Simulation summary

r2SCAN gives an O atom (bonded to 1 In and 2 Ga; 2.63 Å from the defect) at interstitial H (charge -1; as H on metal; nearest metals Zn at 1.6 Å, Zn at 1.7 Å, Ga at 2.7 Å, In at 2.9 Å and In at 3.3 Å) in InGaZnO4 (amorphous, quench rate = 3 K/ps) (remark: such values missed their lab check; a learned potential made the glass; usually not the lowest form at this charge) a quadrupole coupling C_Q of ¹⁷O of 5.69 MHz and a field-gradient asymmetry η of 0.53. r2SCAN+rVV10 on rev-vdW-DF2 geometries gives an ordered monolayer of the alcohol C12H26O (R-OH → RO* + ½ H2, R = dodecyl) on (110) face of bare molybdenum (remark: this kind of calculation missed its lab check) a packing density with the lowest energy per molecule (out of 3.58, 4.09 and 4.77) of 3.58 molecules/nm². rev-vdW-DF2 predicts that the formation of SiI2OC(CH3)(CHC(CH3)(O))* and I* from SiI3OC(CH3)(CHC(CH3)(O))* on the PtSi(011) surface terminated by Si atoms (axes chosen so that b < a < c) (remark: this method missed its lab check; a lower, chelated state may have been missed; the barrier may be too low, as DFT didn't follow the whole path) has an activation barrier from the adsorbed reactant of 0.06 eV. harmonic transition-state theory on optB88-vdW//rev-vdW-DF2 gives the reaction Al(CH3CH(CH2)CH3)I2* → Al(CH3CH(CH2)CH3)I* + I* on Al-terminated Al3Ta(110) (remark: the same calculation in rev-vdW-DF2 missed its lab check on barriers) a log10 of the forward rate constant in s⁻¹ (200 °C) of 9.9, a log10 of the forward rate constant in s⁻¹ (300 °C) of 10.4, a log10 of the forward rate constant in s⁻¹ (400 °C) of 10.7, a log10 of the backward rate constant in s⁻¹ (300 °C, per site at unit coverages) of 12.1 and a log10 of the reaction probability per collision from the gas (300 °C) of 0.0. LAK on r2SCAN geometries gives an H atom (of a hydroxyl; nearest O at 1.014 and 1.56 Å; its O has Ga at 1.90 Å (which has 4 O), Ga at 1.91 Å (5 O)) at an O vacancy holding two H (charge +2; as one H on metal and a hydroxyl; the missing O was bonded to 4 Ga; nearest metals Ga at 1.8 Å, Ga at 2.1 Å, Ga at 2.2 Å, Ga at 2.4 Å and Ga at 3.3 Å) in amorphous Ga2O3 (remark: such values missed their lab check, which had only other elements; a learned potential made the glass) a quadrupole coupling C_Q of ²H of 0.153 MHz and a field-gradient asymmetry η of 0.14. r2SCAN predicts that Cu diffusion in fcc Au (bulk) (remark: this method missed its lab check) has a migration barrier of the pair of substitutional Cu and a vacancy on Au sites of 0.52 eV. r2SCAN with semicore states gives an O atom (bonded to 1 In and 3 Zn at 1.99 to 2.17 Å) in In-Ga-Zn oxide (amorphous, 2:1:3 metal atomic ratio) (defect-free, quenched sample 2) (remark: such values missed their lab check; a learned potential made the glass) a quadrupole coupling C_Q of ¹⁷O of 3.15 MHz. HSE06 gives a substitutional scandium atom in diamond cubic elemental silicon (Fd-3m) (charge 0, spin 1/2, about Cs symmetry, nucleus: Si with 4 Si at 2.32 to 2.36 Å, 2.32 Å from the atom with the most spin) (remark: sensitive to the k-mesh) a net spin on the atom (in its Voronoi cell) of 0.015 electrons, a net s spin on the atom (in its PAW sphere) of -0.001 electrons and a net d spin on the atom (in its PAW sphere) of 0.004 electrons. r2SCAN predicts that gallium-doped 4H-SiC (P6_3mc) containing 1.0×10²¹ cm⁻³ of substitutional Ga_Si (2.08% of that sublattice) (periodic array of neutral dopants, site beside 4 C (hexagonal), at the undoped r2SCAN lattice, site symmetry 3m, no spin-orbit coupling) (remark: not checked against measurements; another form is close in energy, and other methods may prefer it) has a Fermi level below the valence band edge of 0.140 eV and a Fermi level below the conduction band edge of 2.735 eV. rev-vdW-DF2//r2SCAN+rVV10 predicts that the reaction La* + PMe3(g) → La(PMe3)* at a top La atom (originally bonded to 8 Cl) on LaCl3(10-10) (1.96 nm² cell) (remark: not checked against measurements) has a reaction energy of the ligand's uptake of -1.19 eV. rev-vdW-DF2 gives substitutional Si on the Te site in freestanding 2H-MoTe2 monolayer (remark: such values missed their lab check) a transition level above valence band (0/-1) of 1.13 eV, a transition level below conduction band (0/-1) of -0.02 eV and a transition level relative to the vacuum level (0/-1) of -3.95 eV. TASK predicts that a Si vacancy with added 3 H near the interface of SiO2 on the polar faces of 4H-SiC (3.2 Å into the 4H-SiC from interface 1, the Si face, (0001), of 4H-SiC against SiO2) (remark: one site in one model; the same calculation in HSE06 missed its lab check) has a transition level above valence band of 4H-SiC (0/-1) of 1.11 eV. CCSD(T)//PBE0-D3(BJ) gives the gas-phase reaction Ti(C5Me5)(OMe)3 + H2 → TiH(OMe)3 + C5Me5H (remark: not checked against measurements) an activation enthalpy at 298 K (one step, from separated reactants) of 222.6 kJ/mol. transition-state theory on optB88-vdW//r2SCAN+rVV10 gives MoO2Cl2 adsorbed on a full inhibitor layer of bis(dimethylamino)dimethylsilane (bound by SiMe2(NMe2)2 → SiC6H17N2* + ½ H2; 1.9 per nm²) on bare ruthenium(0001) (1.57 nm² cell) (remark: not checked against measurements; it binds more strongly between the inhibitors; the adsorbed precursor is ionized, so this holds only at about one per cell; with estimated vibrations) a Arrhenius activation energy of molecular desorption (400 °C) of 0.91 eV, a log10 of the rate constant of molecular desorption in s⁻¹ (250 °C) of 7.7, a log10 of the rate constant of molecular desorption in s⁻¹ (400 °C) of 9.6 and a log10 of the rate constant of molecular desorption in s⁻¹ (550 °C) of 10.9. r2SCAN gives a Ga atom (neighbours O at 1.82, 1.83 and 1.89 Å; nearest metal Ga at 2.72 Å; 1.71 Å from the defect) with the most spin in its sphere at an O vacancy (charge +1; the missing O was bonded to 3 Ga; nearest metals Ga at 1.6 Å, Ga at 1.7 Å, Ga at 2.6 Å, Ga at 3.3 Å and Ga at 3.4 Å) in amorphous oxide of Ga and Zn in the atomic ratio 5:1 (remark: not checked against measurements; a learned potential made the glass; the structure isn't a minimum in HSE06; this method's Ga and In couplings were 30 to 70% too small in two measured radicals; the isotropic part lacks core polarization; this form is never the stable one in HSE06) an isotropic ⁶⁹Ga hyperfine coupling of 881 MHz, a principal ⁶⁹Ga hyperfine value (smallest in size) of 822 MHz, a principal ⁶⁹Ga hyperfine value (middle in size) of 825 MHz and a principal ⁶⁹Ga hyperfine value (largest in size) of 997 MHz. transition-state theory on r2SCAN+rVV10 predicts that the reaction Mg-O-H* + HfCl4 → Mg-O-HfCl3* + HCl (next cycle's ligand exchange; following O-H* + MgCp2 → O-Mg(C5H5)* + CpH and then O-Mg(C5H5)* + H2O → O-Mg(OH)* + CpH; the grafted Mg is bonded to two O and one OH of the surface) on alpha-cristobalite SiO2 (101) surface, single silanol coverage 4.9 /nm² (1.63 nm² cell) (remark: this method missed its lab check on barriers; other bonds change too; the products lie above the transition state; the reference surface relaxed to a lower form) has a log10 of the rate constant of crossing the barrier in s⁻¹ (from the adsorbed state, 100 °C) of -11.2, a log10 of the rate constant of crossing the barrier in s⁻¹ (from the adsorbed state, 200 °C) of -6.0, a log10 of the rate constant of crossing the barrier in s⁻¹ (from the adsorbed state, 300 °C) of -2.5 and a log10 of the rate constant of crossing the barrier in s⁻¹ (from the adsorbed state, 400 °C) of -0.1. r2SCAN with HSE06 band edges + a polaron self-interaction correction predicts that arsenic replacing selenium in zinc-blende ZnSe (remark: may be too deep; the host's gap may be too narrow; this method missed its lab check) has a transition level above valence band (0/-1) of 0.75 eV and a transition level below conduction band (0/-1) of 1.67 eV. In experiments on ZnSe (F-43m), the defect level above the valence band is 110 meV (for As, acceptor, approximate value). PBE0-D3(BJ)//ωB97X-D3(BJ) predicts that the gas-phase abstraction Ru(dmbd)(CO)3 + CH3 → Ru(CH3C(CH2)C(CH2)CH2)(CO)3 + CH4 (dmbd: 2,3-dimethylbutadiene) (remark: the same calculation in ωB97M-V missed its lab check on activation energies) has an activation enthalpy at 298 K (from separated reactants, doublet path) of 28.7 kJ/mol. r2SCAN-D4//ωB97X-D3(BJ) predicts that the gas-phase dissociative electron attachment e⁻ + SiCl2(NMe2)2 → SiCl(NMe2)2⁻ + Cl (remark: not checked against measurements) has a thermochemical threshold energy at 0 K of 3.33 eV. r2SCAN+rVV10 gives one H2O molecule in OSG (SiCOH) with two methyl groups per three Si atoms (modeled as Si27C18O45H54) (at one cell's bottleneck, centred 2.19 Å from the nearest atom of the undisturbed glass, closest contact H to H 2.23 Å, at the transition state) (remark: the glass is a bond-switching model; a lower path may be missing; the top is approximate, as no saddle converged) a harmonic wavenumber of the guest with the glass held still (7th highest mode) of 80 cm-1. PBE0-D3(BJ)//ωB97X-D3(BJ) predicts that the gas-phase dissociation Zr(vinyl)Cl3 → ZrCl3 + C2H3 (remark: not checked against measurements) has a bond dissociation energy at 0 K of 3.31 eV. RPBE//rev-vdW-DF2 gives NO-covered Si-terminated TaSi2(10-12) (1.53 nm² cell) (remark: not checked against measurements; the surface itself rearranges; at best metastable in rev-vdW-DF2; a forced packing, past saturation) a mean adsorption energy per adsorbate (negative if bound) (10.5 per nm²) of -1.10 eV. PBEsol on r2SCAN geometries predicts that shear displacement by [001] across the (110) plane in cubic RhAl (rhodium aluminide) (Pm-3m) (under 2% tensile biaxial strain in the plane) (remark: not checked against measurements; the true top may lie between two points) has a unstable stacking fault energy (also relaxed sideways) of 901 mJ/m². rev-vdW-DF2 predicts that an adatom of chlorine on the IrAl(110) surface terminated by a mixed aluminum–iridium layer (2.0 Cl atoms/nm², most stable site) has a vibrational frequency of Cl in the fixed host (lowest of three modes) of 38 cm⁻¹, a vibrational frequency of Cl in the fixed host (middle of three modes) of 115 cm⁻¹ and a vibrational frequency of Cl in the fixed host (highest of three modes) of 228 cm⁻¹. LDA + Kubo-Greenwood on PBEsol geometries gives hydrogen atoms randomly occupying nitrogen lattice sites in cubic TiN (titanium mononitride) (Fm-3m) (5.8 per 100 lattice sites, or 12% of the N sites, atoms at rest, averaged over directions) (remark: not checked against measurements) a residual resistivity of 68.7 μΩ cm and a residual resistivity per defect concentration of 12 μΩ cm per % of sites. HISS gives an N vacancy near the interface of Si2N2O on Si(001) (2.6 Å into the amorphous Si2N2O from interface 2, at a site bonded to 3 Si) (remark: one site in one model; one charge is only metastable; the defect moves or rebonds away from this site; a lower state of another sort isn't counted; the same calculation in HSE06 missed its lab check) a transition level above valence band of Si (0/-1) of 1.83 eV. HSE06 predicts that platinum replacing gallium in wurtzite gallium(III) nitride (P63mc) (charge 0, spin 3/2, about C3v symmetry, nucleus: Ga with 4 N at 1.93 to 1.95 Å, 3.2 Å from the atom with the most spin, mean of 3 alike) (remark: the isotropic part lacks core polarization) has a principal ⁶⁹Ga hyperfine value (smallest in size) of 0.18 MHz, a principal ⁶⁹Ga hyperfine value (middle in size) of -1.75 MHz and a principal ⁶⁹Ga hyperfine value (largest in size) of -3.18 MHz. rev-vdW-DF2 gives a substitutional Mg atom in the top layer of Pt(111) a height of Mg above the clean surface's top atoms of 0.22 Å, a displacement of Mg from the lattice site of 0.22 Å, a distance from Mg to the nearest Pt of 2.81 Å, a Bader charge of Mg of 1.54 e and a largest displacement of a host atom of 0.07 Å. r2SCAN+rVV10 gives P on Mo's site in 2H-MoSe2 (P63/mmc) a Bader charge of the P atom (defect charge 0) of 0.20 e and a Bader charge of the P atom (defect charge -1) of 0.21 e. LAK on r2SCAN geometries gives an In atom (bonded to 5 O at 2.11 to 2.28 Å) in amorphous In-Ga-Zn oxide (In:Ga:Zn = 3:1:2) (defect-free, quenched sample 4) (remark: such values missed their lab check, which had only other elements; a learned potential made the glass) a quadrupole coupling C_Q of ¹¹⁵In of 95 MHz. r2SCAN-D4//ωB97X-D3(BJ) gives the gas-phase dissociative ionization e⁻ + SiH2Ph → SiH2 + Ph⁺ + 2 e⁻ (remark: not checked against measurements) a thermochemical threshold energy at 0 K of 11.64 eV. harmonic transition-state theory on optB88-vdW//rev-vdW-DF2 gives the reaction Al(CH3)3Cl* + TiCpCl2* → Ti(CH3)CpCl2* + Al(CH3)2Cl* on Al-terminated γ-TiAl(110) (remark: the same calculation in rev-vdW-DF2 missed its lab check on barriers; only an estimate, as no saddle converged) a log10 of the backward rate constant in s⁻¹ (300 °C, per site at unit coverages) of 4.2.